CsHg₂ (Fd-3m, No. 227) was studied in WC (remark: doubtful), where its average DOS within approximately ±0.4 eV of the Fermi level equals 0.676 states/eV per atom. Neutral antisite aluminum on the titanium sublattice in Ti₂AlC MAX phase (P6₃/mmc, No. 194) (32-atom host supercell) was studied in DFT (r2SCAN), where its average DOS within approximately ±0.4 eV of the Fermi level equals 0.366 states/eV per atom. Within DFT (PBEsol), phosphorus incorporated on the carbon sublattice (next to 2 Mn and 4 Nb) in NbMnC (Pnc2, No. 30) (1-in-8 replacement) is found to have an average DOS within approximately ±0.4 eV of the Fermi level of 0.693 states/eV per atom, a spin polarization ratio near the Fermi energy of 12.95 %, a total magnetization of the cell of 12.74 μB and a largest local magnetic moment (spin contribution) of 1.859 μB. Within DFT (PBE), a neutral missing silicon atom (6-fold site) in NbReSi (P31m, No. 157) (27-atom host supercell) is found to have an average DOS within approximately ±0.4 eV of the Fermi level of 0.409 states/eV per atom. Zinc incorporated on the germanium sublattice in TiRuGe (P4/nmm, No. 129) (1-in-8 replacement) was studied in rev-vdW-DF2, where its average DOS within approximately ±0.4 eV of the Fermi level equals 0.578 states/eV per atom. Within DFT (PBEsol), Sb substituting for Si (site 2 of 2) in Si4Ge3C (R3m) (under +3% of biaxial strain in the (111) plane, 1 in 16) is found to have an average DOS within approximately ±0.4 eV of the Fermi level of 0.150 states/eV per atom. Within DFT (PBEsol), lithium incorporated on the nickel sublattice in MnFe₂NiB₂ (Fmm2, No. 42) (1-in-6 replacement) is found to have an average DOS within approximately ±0.4 eV of the Fermi level of 0.729 states/eV per atom, a spin polarization ratio near the Fermi energy of 4.54 %, a total magnetization of the cell of 32.27 μB and a largest local magnetic moment (spin contribution) of 1.968 μB. rock-salt titanium(III) nitride (Fm-3m, No. 225) was studied in SCAN, where its average DOS within approximately ±0.4 eV of the Fermi level equals 0.385 states/eV per atom. HfZrNbS6 (P3m1) was studied in r2SCAN+D3(BJ), where its average DOS within approximately ±0.4 eV of the Fermi level equals 0.263 states/eV per atom. SnCSi6 (R3m) was studied in optB86b-vdW, where its average DOS within approximately ±0.4 eV of the Fermi level equals 0.140 states/eV per atom. Antimony incorporated on the tantalum sublattice in TaWS₂Se₂ (P3m1, No. 156) (1-in-4 replacement) was studied in r2SCAN+rVV10, where its average DOS within approximately ±0.4 eV of the Fermi level equals 0.186 states/eV per atom. Within AM05, Cu₆AlBi (P-6m2, No. 187) is found to have an average DOS within approximately ±0.4 eV of the Fermi level of 0.312 states/eV per atom. CuIr₃ (Pm-3m, No. 221) was studied in DFT (PBEsol), where its average DOS within approximately ±0.4 eV of the Fermi level equals 1.371 states/eV per atom, its Hill-averaged shear modulus G_H equals 127.3 GPa, its Young's modulus E in the Hill approximation equals 337.3 GPa, its maximum zone-centre phonon frequency ω_max of the modelled cell equals 212.6 1/cm, its orientationally averaged unscreened plasma frequency equals 6.502 eV and its ρ × λ (directional average) equals 5.085 10⁻¹⁶ Ω m². A neutral N vacancy (next to 6 Ti) in ZrTi5N6 (C2/m) (24-atom cell) was studied in r2SCAN+D3(BJ)-ATM, where its average DOS within approximately ±0.4 eV of the Fermi level equals 0.416 states/eV per atom. Within DFT (LDA), vanadium(III) nitride (P6₃/mmc, No. 194) is found to have an average DOS within approximately ±0.4 eV of the Fermi level of 0.414 states/eV per atom. Zinc incorporated on the indium sublattice in InBP₂ (R3m, No. 160) (14.3% Zn doping) was studied in DFT (PBE), where its average DOS within approximately ±0.4 eV of the Fermi level equals 0.121 states/eV per atom.